HSE12s gives SrAl2S2Se2 in Cccm a hole eff. mass (directional harmonic avg.) of 0.741 m₀, an isotropic shear modulus μ (Hill approximation) of 21.92 GPa, a Young's modulus (Voigt–Reuss–Hill average) of 54.63 GPa, a highest zone-center phonon frequency of the computed cell of 493.9 cm-1, a ν_VRH of 0.246 and a longitudinal acoustic velocity (polycrystalline average) of 4.373 km/s.

HSE06 gives Mg2 S1 Se4 Te1 Zn4 in Cm (remark: doubtful) a hole eff. mass (directional harmonic avg.) of 0.517 m₀.

r2SCAN gives Be1 Mg1 S4 Zn2 in R3m a hole eff. mass (directional harmonic avg.) of 0.571 m₀.

PBEsol gives Cs1 Li2 Sb1 in Fm-3m a hole eff. mass (directional harmonic avg.) of 0.202 m₀.

TASK predicts that Sr3SeTe2 in P-3m1 has a hole eff. mass (directional harmonic avg.) of 0.471 m₀.

r2SCAN predicts that Ba3NF3 in P21/m (remark: doubtful) has a hole eff. mass (directional harmonic avg.) of 3.060 m₀.

r2SCAN predicts that Ca4Te3O in Pm-3m has a hole eff. mass (directional harmonic avg.) of 0.689 m₀.

r2SCAN predicts that Cd6 S3 Se2 Te1 in R3m has a hole eff. mass (directional harmonic avg.) of 0.310 m₀.

PBEsol predicts that Cd3 Hg1 Te6 Zn2 in P3m1 (remark: doubtful: the gap is so narrow that the bands may be inverted) has a hole eff. mass (directional harmonic avg.) of 0.089 m₀.

r2SCAN predicts that RbCsO in F-43m has a hole eff. mass (directional harmonic avg.) of 2.681 m₀ and an optical transition energy (median) of 6.559 eV.

PBEsol predicts that As1 B1 O3 Sr3 in P63/mmc (remark: doubtful) has a hole eff. mass (directional harmonic avg.) of 1.043 m₀.

r2SCAN gives RbKAg2Te2 in P-3m1 a hole eff. mass (directional harmonic avg.) of 0.182 m₀.

r2SCAN+D3(BJ)-ATM gives Al2 Ga1 In1 N6 Sc2 in Pm (remark: doubtful) a hole eff. mass (directional harmonic avg.) of 0.594 m₀.

GAM predicts that Au1 Bi1 Cs1 Rb1 in Ama2 (remark: doubtful) has a hole eff. mass (directional harmonic avg.) of 1.390 m₀.

LDA gives PdSnF6 in R-3m a hole eff. mass (directional harmonic avg.) of 1.488 m₀.

PBEsol gives Cd1 S3 Se1 Zn3 in R3m a hole eff. mass (directional harmonic avg.) of 0.336 m₀, an isotropic shear modulus μ (Hill approximation) of 27.35 GPa, a Young's modulus (Voigt–Reuss–Hill average) of 72.65 GPa, a c11 of 114.7 GPa and a c12 of 53.44 GPa.

r2SCAN+D3(BJ) predicts that FrNa2AsO4 in I-42m (remark: doubtful) has a hole eff. mass (directional harmonic avg.) of 1.362 m₀.

vdW-DF gives Al1 In1 O4 Zn1 in Imma a hole eff. mass (directional harmonic avg.) of 1.934 m₀ and an excess enthalpy over a mechanical mixture of Fd-3m ZnAl2O4 and Fd-3m ZnIn2O4 of 71.72 meV atom⁻¹.

PBEsol gives Ga3Al4Sb7 in R3m a hole eff. mass (directional harmonic avg.) of 0.093 m₀, an isotropic shear modulus μ (Hill approximation) of 29.97 GPa, a Young's modulus (Voigt–Reuss–Hill average) of 75.62 GPa, a c11 of 97.98 GPa and a c12 of 33.00 GPa.

PBEsol gives Ca4 F4 O1 S1 in C2/m (remark: doubtful) a hole eff. mass (directional harmonic avg.) of 1.218 m₀.

r2SCAN gives Cu2 S3 Ti1 in C2/m (remark: doubtful) a hole eff. mass (directional harmonic avg.) of 0.645 m₀.

WC gives Cl6 Cs2 Ge1 Mg1 in Fm-3m a hole eff. mass (directional harmonic avg.) of 1.308 m₀.

PBEsol gives CaSr3S4 in P4/mmm a hole eff. mass (directional harmonic avg.) of 0.491 m₀, an isotropic shear modulus μ (Hill approximation) of 35.81 GPa, a Young's modulus (Voigt–Reuss–Hill average) of 88.22 GPa, a c11 of 99.54 GPa and a c12 of 45.23 GPa.

HISS+SOC gives In3Ga2AsSb4 in R3m (remark: doubtful: the gap is so narrow that the bands may be inverted) a hole eff. mass (directional harmonic avg.) of 0.057 m₀.

r2SCAN+D3(BJ) gives As4 O2 S1 Se3 in P1 a hole eff. mass (directional harmonic avg.) of 0.319 m₀ and a highest zone-center phonon frequency of the computed cell of 738.2 cm-1.

LDA gives As1 Ge1 P1 Zn1 in Cc a hole eff. mass (directional harmonic avg.) of 0.105 m₀.

PBEsol predicts that Ca3 Mg2 Se6 Sr1 in C2 has a hole eff. mass (directional harmonic avg.) of 0.382 m₀, an isotropic shear modulus μ (Hill approximation) of 33.11 GPa, a Young's modulus (Voigt–Reuss–Hill average) of 82.35 GPa, a highest zone-center phonon frequency of the computed cell of 262.0 cm-1, a ν_VRH of 0.243 and a longitudinal acoustic velocity (polycrystalline average) of 4.855 km/s.

PBEsol gives Ag2 Ca1 Se4 Sn1 in I-42m (remark: doubtful) a hole eff. mass (directional harmonic avg.) of 0.281 m₀.

LDA gives Be1 Cd2 S3 Se1 Zn1 in Pm a hole eff. mass (directional harmonic avg.) of 0.327 m₀.

r2SCAN+D3(BJ) predicts that La1 Nb1 O6 Sr2 in C2/m has a hole eff. mass (directional harmonic avg.) of 3.112 m₀.

TM predicts that Ag1 Au1 Li2 S4 Zr1 in I222 has a hole eff. mass (directional harmonic avg.) of 0.796 m₀.

PBEsol predicts that AuReO4 in I-4 has a hole eff. mass (directional harmonic avg.) of 1.312 m₀.